DFT results

We ran HSE06+D3 on W2Se2IBr (space group P-4m2) and found that its computed bandgap is 1.86 eV.